{"compound": "Ta3Sb(PO4)6", "space_group": "R3", "system": "hole transport", "method": "r²SCAN+SOC", "remark": "The holes are so heavy that they may hop rather than move in bands, which the calculation assumes", "absolute Seebeck coefficient S(T = 600 K) at doping level N = 1e+18 cm⁻³ [μV K⁻¹]": 722, "absolute Seebeck coefficient S(T = 600 K) at doping level N = 1e+19 cm⁻³ [μV K⁻¹]": 523, "absolute Seebeck coefficient S(T = 600 K) at doping level N = 1e+20 cm⁻³ [μV K⁻¹]": 323, "absolute Seebeck coefficient S(T = 600 K) at doping level N = 1e+21 cm⁻³ [μV K⁻¹]": 104}
{"compound": "SrGaAsO", "space_group": "P63mc", "system": "electrons", "method": "r²SCAN+SOC", "absolute Seebeck coefficient S(T = 600 K) at doping level N = 1e+18 cm⁻³ [μV K⁻¹]": -451, "absolute Seebeck coefficient S(T = 600 K) at doping level N = 1e+19 cm⁻³ [μV K⁻¹]": -262, "absolute Seebeck coefficient S(T = 600 K) at doping level N = 1e+20 cm⁻³ [μV K⁻¹]": -103}
{"compound": "Sr2Zn3(PO4)2(TeO3)2", "space_group": "P21/c", "system": "electrons", "method": "r²SCAN+SOC", "absolute Seebeck coefficient S(T = 600 K) at doping level N = 1e+18 cm⁻³ [μV K⁻¹]": -639, "absolute Seebeck coefficient S(T = 600 K) at doping level N = 1e+19 cm⁻³ [μV K⁻¹]": -441, "absolute Seebeck coefficient S(T = 600 K) at doping level N = 1e+20 cm⁻³ [μV K⁻¹]": -247, "absolute Seebeck coefficient S(T = 600 K) at doping level N = 1e+21 cm⁻³ [μV K⁻¹]": -85}
{"compound": "ZnBeTe2 (zinc beryllium telluride)", "space_group": "Pmn21", "system": "hole transport", "method": "r²SCAN+SOC", "absolute Seebeck coefficient S(T = 600 K) at doping level N = 1e+18 cm⁻³ [μV K⁻¹]": 496, "absolute Seebeck coefficient S(T = 600 K) at doping level N = 1e+19 cm⁻³ [μV K⁻¹]": 303, "absolute Seebeck coefficient S(T = 600 K) at doping level N = 1e+20 cm⁻³ [μV K⁻¹]": 146, "absolute Seebeck coefficient S(T = 600 K) at doping level N = 1e+21 cm⁻³ [μV K⁻¹]": 54}
{"compound": "GaNbO4 (gallium niobium oxide)", "space_group": "Pnc2", "system": "electrons as charge carriers", "method": "HSE06+SOC", "absolute Seebeck coefficient S(T = 600 K) at doping level N = 1e+18 cm⁻³ [μV K⁻¹]": -842, "absolute Seebeck coefficient S(T = 600 K) at doping level N = 1e+19 cm⁻³ [μV K⁻¹]": -644, "absolute Seebeck coefficient S(T = 600 K) at doping level N = 1e+20 cm⁻³ [μV K⁻¹]": -446, "absolute Seebeck coefficient S(T = 600 K) at doping level N = 1e+21 cm⁻³ [μV K⁻¹]": -249}
{"compound": "LaPdSbO6", "space_group": "P-31c", "system": "hole transport", "method": "r²SCAN+SOC", "remark": "The holes are so heavy that they may hop rather than move in bands, which the calculation assumes", "absolute Seebeck coefficient S(T = 600 K) at doping level N = 1e+18 cm⁻³ [μV K⁻¹]": 837, "absolute Seebeck coefficient S(T = 600 K) at doping level N = 1e+19 cm⁻³ [μV K⁻¹]": 639, "absolute Seebeck coefficient S(T = 600 K) at doping level N = 1e+20 cm⁻³ [μV K⁻¹]": 440, "absolute Seebeck coefficient S(T = 600 K) at doping level N = 1e+21 cm⁻³ [μV K⁻¹]": 242}
{"compound": "KCuThS3 (potassium copper thorium sulfide)", "space_group": "Cmcm", "system": "electrons as charge carriers", "method": "r²SCAN+SOC", "absolute Seebeck coefficient S(T = 600 K) at doping level N = 1e+18 cm⁻³ [μV K⁻¹]": -601, "absolute Seebeck coefficient S(T = 600 K) at doping level N = 1e+19 cm⁻³ [μV K⁻¹]": -404, "absolute Seebeck coefficient S(T = 600 K) at doping level N = 1e+20 cm⁻³ [μV K⁻¹]": -214, "absolute Seebeck coefficient S(T = 600 K) at doping level N = 1e+21 cm⁻³ [μV K⁻¹]": -69}
{"compound": "HfB2O5", "space_group": "P21/c", "system": "electrons", "method": "r²SCAN+SOC", "absolute Seebeck coefficient S(T = 600 K) at doping level N = 1e+18 cm⁻³ [μV K⁻¹]": -728, "absolute Seebeck coefficient S(T = 600 K) at doping level N = 1e+19 cm⁻³ [μV K⁻¹]": -530, "absolute Seebeck coefficient S(T = 600 K) at doping level N = 1e+20 cm⁻³ [μV K⁻¹]": -334, "absolute Seebeck coefficient S(T = 600 K) at doping level N = 1e+21 cm⁻³ [μV K⁻¹]": -155}
{"compound": "InNbB2O6", "space_group": "Pmn21", "system": "electrons as charge carriers", "method": "r²SCAN+SOC", "absolute Seebeck coefficient S(T = 600 K) at doping level N = 1e+18 cm⁻³ [μV K⁻¹]": -602, "absolute Seebeck coefficient S(T = 600 K) at doping level N = 1e+19 cm⁻³ [μV K⁻¹]": -406, "absolute Seebeck coefficient S(T = 600 K) at doping level N = 1e+20 cm⁻³ [μV K⁻¹]": -225, "absolute Seebeck coefficient S(T = 600 K) at doping level N = 1e+21 cm⁻³ [μV K⁻¹]": -114}
{"compound": "HfSnO4 (hafnium tin oxide)", "space_group": "Cmmm", "system": "electrons as charge carriers", "method": "HSE06+SOC", "absolute Seebeck coefficient S(T = 600 K) at doping level N = 1e+18 cm⁻³ [μV K⁻¹]": -452, "absolute Seebeck coefficient S(T = 600 K) at doping level N = 1e+19 cm⁻³ [μV K⁻¹]": -258, "absolute Seebeck coefficient S(T = 600 K) at doping level N = 1e+20 cm⁻³ [μV K⁻¹]": -97}
{"compound": "Mg2Al2Se5", "space_group": "P-3m1", "system": "electrons", "method": "r²SCAN+SOC", "absolute Seebeck coefficient S(T = 600 K) at doping level N = 1e+18 cm⁻³ [μV K⁻¹]": -485, "absolute Seebeck coefficient S(T = 600 K) at doping level N = 1e+19 cm⁻³ [μV K⁻¹]": -306, "absolute Seebeck coefficient S(T = 600 K) at doping level N = 1e+20 cm⁻³ [μV K⁻¹]": -199, "absolute Seebeck coefficient S(T = 600 K) at doping level N = 1e+21 cm⁻³ [μV K⁻¹]": -90}
{"compound": "Cs2Te2 (cesium telluride)", "space_group": "Pbam", "system": "hole transport", "method": "HSE06+SOC", "absolute Seebeck coefficient S(T = 600 K) at doping level N = 1e+18 cm⁻³ [μV K⁻¹]": 645, "absolute Seebeck coefficient S(T = 600 K) at doping level N = 1e+19 cm⁻³ [μV K⁻¹]": 448, "absolute Seebeck coefficient S(T = 600 K) at doping level N = 1e+20 cm⁻³ [μV K⁻¹]": 263, "absolute Seebeck coefficient S(T = 600 K) at doping level N = 1e+21 cm⁻³ [μV K⁻¹]": 132}
{"compound": "Li6Nb2O7 (lithium niobium oxide)", "space_group": "P-1", "system": "hole transport", "method": "r²SCAN+SOC", "remark": "The undoped crystal's own electrons and holes change the coefficient by 10 μV/K or more up to 10¹⁹ per cm³ at 600 K and up to 10²⁰ at 900 K, and the second set's often at heavier doping and lower temperature too. Those values hang on the gap, and on giving electrons and holes the same relaxation time. r2SCAN usually makes a gap too narrow. HSE06 gives these bands a gap of 1.28 eV", "absolute Seebeck coefficient S(T = 600 K) at doping level N = 1e+18 cm⁻³ [μV K⁻¹]": 117, "absolute Seebeck coefficient S(T = 600 K) at doping level N = 1e+19 cm⁻³ [μV K⁻¹]": 422, "absolute Seebeck coefficient S(T = 600 K) at doping level N = 1e+20 cm⁻³ [μV K⁻¹]": 341, "absolute Seebeck coefficient S(T = 600 K) at doping level N = 1e+21 cm⁻³ [μV K⁻¹]": 150}
{"compound": "Ca2NCl", "space_group": "R-3m", "system": "electrons", "method": "HSE06+SOC", "absolute Seebeck coefficient S(T = 600 K) at doping level N = 1e+18 cm⁻³ [μV K⁻¹]": -621, "absolute Seebeck coefficient S(T = 600 K) at doping level N = 1e+19 cm⁻³ [μV K⁻¹]": -423, "absolute Seebeck coefficient S(T = 600 K) at doping level N = 1e+20 cm⁻³ [μV K⁻¹]": -231, "absolute Seebeck coefficient S(T = 600 K) at doping level N = 1e+21 cm⁻³ [μV K⁻¹]": -79}
{"compound": "Ag2ZrTe3 (silver zirconium telluride)", "space_group": "C2/m", "system": "hole transport", "method": "r²SCAN+SOC", "remark": "The undoped crystal's own electrons and holes change the coefficient by 10 μV/K or more up to 10¹⁹ per cm³ at 600 K and up to 10²⁰ at 900 K, and the second set's often at heavier doping and lower temperature too. Those values hang on the gap, and on giving electrons and holes the same relaxation time. r2SCAN usually makes a gap too narrow. HSE06 gives these bands a gap of 0.77 eV", "absolute Seebeck coefficient S(T = 600 K) at doping level N = 1e+18 cm⁻³ [μV K⁻¹]": 241, "absolute Seebeck coefficient S(T = 600 K) at doping level N = 1e+19 cm⁻³ [μV K⁻¹]": 389, "absolute Seebeck coefficient S(T = 600 K) at doping level N = 1e+20 cm⁻³ [μV K⁻¹]": 218, "absolute Seebeck coefficient S(T = 600 K) at doping level N = 1e+21 cm⁻³ [μV K⁻¹]": 90}
{"compound": "Ba2Ca2BiSbO", "space_group": "I4mm", "system": "holes", "method": "r²SCAN+SOC", "remark": "The undoped crystal's own electrons and holes change the coefficient by 10 μV/K or more up to 10¹⁹ per cm³ at 600 K and up to 10¹⁹ at 900 K, and the second set's often at heavier doping and lower temperature too. Those values hang on the gap, and on giving electrons and holes the same relaxation time. r2SCAN usually makes a gap too narrow. HSE06 gives these bands a gap of 0.39 eV", "absolute Seebeck coefficient S(T = 600 K) at doping level N = 1e+18 cm⁻³ [μV K⁻¹]": 125, "absolute Seebeck coefficient S(T = 600 K) at doping level N = 1e+19 cm⁻³ [μV K⁻¹]": 244, "absolute Seebeck coefficient S(T = 600 K) at doping level N = 1e+20 cm⁻³ [μV K⁻¹]": 93}